DFT results

r²SCAN predicts that Zr6MnCu in Cmmm has an atomic volume of 19.9 Å³ per atom.